CaCdPb (space group P-62m, hexagonal), n-type carriers / HSE06+SOC / thermoelectric power at 300 K and a carrier density of 1e+18 cm⁻³ -29 μV K⁻¹ / thermoelectric power at 300 K and a carrier density of 1e+19 cm⁻³ -29 μV K⁻¹ / thermoelectric power at 300 K and a carrier density of 1e+20 cm⁻³ -26 μV K⁻¹ / thermoelectric power at 300 K and a carrier density of 1e+21 cm⁻³ -11 μV K⁻¹
BaAu2GeSe3S (space group P1, triclinic) / r2SCAN+rVV10 and r2SCAN / maximum longitudinal piezoelectric coefficient e33* 0.21 C/m² / maximum d33 over all directions 11.8 pC/N / magnitude of the hydrostatic piezoelectric coefficient dh 3.2 pC/N / piezoelectric voltage constant g33 maximized over crystal orientation 86.4 mV m/N / highest thickness coupling coefficient k_t² 0.7 % / thin-film piezo coefficient e31f (max.) 0.36 C/m²